We ran r2SCAN on tetragonal ReW3 in P42/mmc and found that its DOS near E_F (about ±0.4 eV) is 0.678 states/eV per atom.
We ran PBEsol on tetragonal AgPb in P4/mmm (1/1 superlattice) and found that its calculated electronic band gap is 0.00 eV.